Computed values

## D022 Al<sub>3</sub>Ti (I4/mmm)
RPA@r²SCAN results
formation energy from the elements: -0.40 eV per atom
experimental value: formation enthalpy -142.26 kJ/mol (298 K)